Computed values

formula, space group, system, theory, remark, thermoelectric power (TEP) at room temperature with doping of 1e+18 per cubic centimetre [uV/K], thermoelectric power (TEP) at room temperature with doping of 1e+19 per cubic centimetre [uV/K], thermoelectric power (TEP) at room temperature with doping of 1e+20 per cubic centimetre [uV/K], thermoelectric power (TEP) at room temperature with doping of 1e+21 per cubic centimetre [uV/K]
rhombohedral tin disulfide (SnS2), R-3m, hole-type charge carriers, r2SCAN with spin–orbit coupling, -, 701, 502, 305, 114
α-Na2PtO3, -, hole-type charge carriers, HSE06 with spin–orbit coupling, -, 730, 532, 335, 154
Sc6TeO12, R-3, holes, HSE06 with spin–orbit coupling, -, 732, 534, 342, 178
monoclinic BiWSbO6, C2, n-type carriers, r2SCAN with spin–orbit coupling, -, -538, -340, -146, -35
orthorhombic magnesium orthosilicate (Mg2SiO4), Cmc21, hole-type charge carriers, HSE06 with spin–orbit coupling, -, 716, 518, 323, 142
tetragonal tantalum nitride (TaN), I41md, n-type carriers, HSE06 with spin–orbit coupling, -, -520, -324, -143, -58
NaGaCr2O8, C2/m, electrons, HSE06 with spin–orbit coupling, -, -677, -479, -284, -114
ScRuP, P-62m, holes, HSE06 with spin–orbit coupling, -, -2, -2, -2, -3
orthorhombic PtSnS, Pca21, n-type carriers, r2SCAN with spin–orbit coupling, "The undoped crystal's own electrons and holes change the coefficient by 10 μV/K or more up to 10¹⁹ per cm³ at 900 K, and the second set's often at heavier doping and lower temperature too. Those values hang on the gap, and on giving electrons and holes the same relaxation time. r2SCAN usually makes a gap too narrow. HSE06 gives these bands a gap of 1.03 eV", -405, -226, -102, -42
TaON, I41md, holes, r2SCAN with spin–orbit coupling, -, 498, 302, 127, 41
cubic perovskite cesium cadmium chloride, -, hole-type charge carriers, HSE06 with spin–orbit coupling, -, 652, 453, 255, 70
trigonal holmium oxysulfide (Ho2O2S), P-3m1, n-type carriers, r2SCAN with spin–orbit coupling, -, -498, -302, -127, -39